Calculated properties

Formula	System	Method	Remark	non-local van der Waals contribution to the adsorption energy [eV]
RuCp2 adsorbed on fluorinated rutile GeO2(110), with 5.6 terminal F and 5.6 bridging F per nm²	coverage 0.93 per nm², intact	r2SCAN+rVV10	the gap nearly closes, so it's sensitive to the cell and method	-0.45
CoCp2 adsorbed on bare bixbyite In2O3(111)	intact molecule, surface coverage 0.56 nm^-2	r2SCAN+rVV10	a self-trapped state could be lower; the gap nearly closes, so it's sensitive to the cell and method	-0.42